Simulation summary

PBE+D3(BJ) gives Bi3InSe3Te3 (R3m) (remark: doubtful: the gap is so narrow that the bands may be inverted) an effective mass of electrons of 0.14 m_e.